formula & case & functional & remark & isotropic HFCC of titanium-47 [MHz] & ⁴⁷Ti anisotropic hyperfine coupling b (A∥ = a + 2b) [MHz] \\
\hline
anatase TiO2 & vanadium replacing titanium, charge -1, spin 1, about C2v symmetry, nucleus: Ti with 6 O at 1.88 to 1.99 Å, 3.75 Å from the atom with the most spin, mean of 2 alike & PBEsol on HSE06 geometries & hardly checked against measurements for such a metal & 1.25 & 0.36 \\